Simulation summary

When a two-atom system of uncharged Mg and Sn in free space (vs. Ecm, classical scattering on the repulsive part of V(r), lowest state found) is calculated with scalar-relativistic MP2 (remark: not checked against measurements), the diffusion cross-section Q⁽¹⁾ at E = 100 eV is 3.76 Å².